Simulation summary

formula	case	functional	remark	result
Re_4 cluster on α-cristobalite SiO2(101) (2.4 OSiMe3/nm², 2.4 OH/nm²)	best structure from the search, no reaction with the substrate	HSE06+D3(BJ)//r2SCAN+rVV10	the same calculation in r2SCAN+rVV10 missed its lab check; may include a change of the surface itself; an atom lies within the surface; rests on an intact structure that is metastable against reacting with the surface	average energy per atom needed to remove all atoms of the cluster from the surface to vacuum as free atoms 3.12 eV; energy required to break up into separate 2- and 2-atom clusters on the surface 5.01 eV
Nb_6/hydroxylated α-Al2O3(0001) with 15.3 μ-OH per nm²	best structure from the search, no reaction with the substrate	rev-vdW-DF2	the same calculation in r2SCAN+rVV10 missed its lab check; may include a change of the surface itself; rests on an intact structure that is metastable against reacting with the surface; the program warned about an electronic state	average energy per atom needed to remove all atoms of the cluster from the surface to vacuum as free atoms 4.88 eV
Re_2 on single-layer MoTe2	best structure from the search, no reaction with the substrate	HSE06+D3(BJ)//r2SCAN+rVV10	the same calculation in r2SCAN+rVV10 missed its lab check; rests on an intact structure that is metastable against reacting with the surface	average energy per atom needed to remove all atoms of the cluster from the surface to vacuum as free atoms 2.68 eV
Sn_4/RuO2(110) (clean surface)	best structure from the search, no reaction with the substrate	DFT (PBEsol)	the same calculation in r2SCAN+rVV10 missed its lab check; the program warned about an electronic state; the slab's magnetism may be an artefact	average energy per atom needed to remove all atoms of the cluster from the surface to vacuum as free atoms 4.03 eV
Sn_6 supported on β-Si3N4 (10-10) with 4.5 NH2 per nm² and 4.5 NH per nm²	best structure from the search, no reaction with the substrate	HSE06+D3(BJ)//r2SCAN+rVV10	the same calculation in r2SCAN+rVV10 missed its lab check	average energy per atom needed to remove all atoms of the cluster from the surface to vacuum as free atoms 2.91 eV; energy required to break up into separate 4- and 2-atom clusters on the surface 2.30 eV
a 2-atom Pt cluster on W(110), with half a layer of O in threefold hollows (2×1)	lowest form found, unreacted with the surface	DFT (PBEsol)	the same calculation in r2SCAN+rVV10 missed its lab check; rests on an intact structure that is metastable against reacting with the surface; the program warned about an electronic state	average energy per atom needed to remove all atoms of the cluster from the surface to vacuum as free atoms 6.10 eV
Mo_2 supported on non-terminated Si(100) with a p(2×2) buckled-dimer structure	best structure from the search, no reaction with the substrate	HSE06+D3(BJ)//r2SCAN+rVV10	the same calculation in r2SCAN+rVV10 missed its lab check; may include a change of the surface itself; rests on an intact structure that is metastable against reacting with the surface	average energy per atom needed to remove all atoms of the cluster from the surface to vacuum as free atoms 4.45 eV
3-atom Sb cluster on TiN(111) terminated by a complete F layer at the positions of the next N layer	best structure from the search, no reaction with the substrate	RPBE	the same calculation in r2SCAN+rVV10 missed its lab check; an idealized termination	average energy per atom needed to remove all atoms of the cluster from the surface to vacuum as free atoms 1.65 eV